Calculated properties

Calculations on V_Nb^{×} (site 2 of 2) in ordered Ta0.25Nb0.75P in C2, #5 (32-atom cell, from the pure elements) with DFT-PBEsol yield a formation energy of 4.93 eV.